First-principles data

Compound; Space group; System; Method; Remark; Result
Ti₅Ir₆Cu; Immm; same cell size and shape as Ti₅Co₆Cu; BEEF-vdW; -; density of states within about 0.4 eV of the Fermi level 0.668 states/eV per atom
BaYMn₄P₄; P4/mmm; under 3 GPa; PBEsol+SOC; -; "density of states within about 0.2 eV of the Fermi level 0.470 states/eV per atom; largest spin moment on one atom 1.725 μB; largest orbital moment on one atom, in size 0.021 μB"
SbTeSe₄; C2; -; LDA; -; density of states within about 0.4 eV of the Fermi level 0.358 states/eV per atom
Sr₃Ti₂O₇; Imm2; same cell size and shape as Ca₃Ti₂O₇; HSE; -; calculated smallest direct gap 3.718 eV
NbW₃Se₆Te₂; P-6m2; ε_[1-100] = -1.6%, uniaxial; r2SCAN+D3(BJ); -; "density of states within about 0.4 eV of the Fermi level 0.243 states/eV per atom; energy relative to the unstrained cell 0.732 meV/atom; uniaxial stress, positive in tension -1.380 GPa"
CrMoN₂; P4/mmm; under 9 GPa; HSE; doubtful: the run may have ended in a false, metastable or unconverged electronic or spin state; largest spin moment on one atom 2.664 μB
Pd₃Si₄; C2/m; -; r²SCAN; -; "shortest distance from Pd to its first shell of neighbours 2.456 Å; longest distance from Pd to its first shell of neighbours 2.739 Å"
CaTiO3; P4mm; -; LDA; -; electron effective mass 0.60 electron masses
Ir₃Ru₄; Imm2; -; r²SCAN; -; density of states within about 0.2 eV of the Fermi level 0.881 states/eV per atom
BaSn₂O₃; C2/c; under 2 GPa; evGW0@PBEsol; -; "onset of strong absorption (10 per μm) 2.686 eV; reflectance at 589 nm 18.88 %; refractive index at 589 nm 2.537; extinction coefficient at 589 nm 0.000; refractive index at 193 nm 1.886; extinction coefficient at 193 nm 1.052"
RbNaPb₂Bi₂; P3m1; -; GGA-PBEsol; -; formation energy -0.18 eV per atom
LiCa₂AlSe₄; I-4; -; r²SCAN; -; "elastic constant C13 32.23 GPa; elastic constant C33 30.64 GPa; elastic constant C44 16.24 GPa; Poisson's ratio (Hill average) 0.386; longitudinal speed of sound in a polycrystal 3.783 km/s; transverse speed of sound in a polycrystal 1.633 km/s"
Y₃Tl; Pm-3m; under biaxial strain of -1.5% in the (111) plane; LDA; -; volume 25.6 Å³ per atom
Co2BiSbO6; R-3; -; r²SCAN; -; "density 6.899 g/cm³; mean distance to the nearest neighbour 2.045 Å; lattice constant a 5.280 Å; lattice constant c 16.29 Å; mean distance from the Co site to its 3 nearest neighbours 2.037 Å"
KGaBiH; P3m1; -; HSE; -; "calculated smallest direct gap 0.404 eV; hole mass (harmonic mean over directions) 0.055 m_e"
Zr₆GaN; R-3; same cell size and shape as Ti₆GaN; GGA-PBEsol; -; density of states within about 0.2 eV of the Fermi level 0.780 states/eV per atom
GaAsS₄; I-4; same cell size and shape as InAsS₄; LDA; -; calculated band gap 1.45 eV
VFe₂Pt₂; C2/m; ε_[010] = +1%, uniaxial; r²SCAN; doubtful; magnetic moment 0.90 μB per atom
Au2AlGaSe4; I222; -; BEEF-vdW; doubtful: it relaxed to a cell whose proportions differ from the given one's by over 8%; calculated band gap 1.41 eV
In₅GaSb₆; P3m1; under 4 GPa; GGA-PBEsol; -; volume 30.9 Å³ per atom
Hf₅ZrC₂P₂; Amm2; under biaxial strain of -1.5% in the (100) plane; PET-OMat-S (machine-learned potential); -; volume 15.8 Å³ per atom
fcc Ar; Fm-3m; -; vdW-DF3-opt1; -; hole mass (harmonic mean over directions) 2.263 m_e
BaTa₃O₈; C2/m; same cell size and shape as BaV₃O₈; HSE; -; calculated band gap 0.00 eV
Mn₂CoPt₂Cu₃; Amm2; -; PET-OMat-S (machine-learned potential); -; formation energy -0.13 eV per atom